Calculated properties

Crystal; Space group; Case; Method; Remark; Result
SnPtS2Te2; P3m1; under biaxial strain of +2% in the (0001) plane; r²SCAN+D3(BJ); -; "average DOS within approximately ±0.2 eV of the Fermi level 0.285 states/eV per atom; ΔE vs. the undeformed cell 6.332 meV/atom; direction-averaged in-plane stress σ_ip (positive for tension) 1.741 GPa"
Hf2Ta2CN2; Imm2; -; GGA-PBEsol; -; "average DOS within approximately ±0.2 eV of the Fermi level 0.364 states/eV per atom; Hill shear modulus 149.3 GPa; Young's modulus (Voigt–Reuss–Hill average) 377.4 GPa; Poisson's ratio from the Hill-averaged bulk and shear moduli 0.264; longitudinal sound speed in the polycrystalline material 5.686 km s⁻¹; aggregate shear-wave velocity V_S 3.222 km s⁻¹"
cesium silver telluride (Cs3AgTe); P63/m; -; optB88-vdW; doubtful; average DOS within approximately ±0.2 eV of the Fermi level 0.369 states/eV per atom
Nb4B2SnSb; P-6m2; -; TM; -; average DOS within approximately ±0.2 eV of the Fermi level 0.327 states/eV per atom
yttrium scandium indium nitride (YSc2InN); P4/mmm; -0.75% [110] uniaxial strain; HSE12; -; "average DOS within approximately ±0.2 eV of the Fermi level 0.374 states/eV per atom; ΔE vs. the undeformed cell 0.780 meV/atom; uniaxial tensile stress (negative in compression) -1.790 GPa"
intermetallic Ca2MgPd2; Immm; (001)-plane biaxial strain: +2.4%, cell clamped out of plane; HSEsol; -; "average DOS within approximately ±0.2 eV of the Fermi level 0.355 states/eV per atom; ΔE vs. the undeformed cell 11.24 meV/atom; direction-averaged in-plane stress σ_ip (positive for tension) 3.217 GPa"
Ta2Ru; P-3m1; -; MS0; -; "average DOS within approximately ±0.2 eV of the Fermi level 0.360 states/eV per atom; E − E(I4/mmm) -30.13 meV/atom"
Co2NiGe2; R3m; +1.6% uniaxial strain along [11-20]; GGA-PBEsol; -; "average DOS within approximately ±0.2 eV of the Fermi level 0.514 states/eV per atom; ΔE vs. the undeformed cell 1.543 meV/atom; uniaxial tensile stress (negative in compression) 2.550 GPa"
vanadium boride (VB3); R-3m; -; optB88-vdW; -; average DOS within approximately ±0.2 eV of the Fermi level 0.400 states/eV per atom
V5Pt; Cmmm; -; PBEsol+SOC; -; average DOS within approximately ±0.2 eV of the Fermi level 0.852 states/eV per atom
intermetallic Sr4Pt; P2/m; lattice fixed to that of Ba4Pt; PBEsol+SOC; -; average DOS within approximately ±0.2 eV of the Fermi level 0.734 states/eV per atom
calcium palladium nickel phosphide (CaPdNiP2); I-4m2; +1.2% [001] uniaxial strain; mTASK; -; average DOS within approximately ±0.2 eV of the Fermi level 0.402 states/eV per atom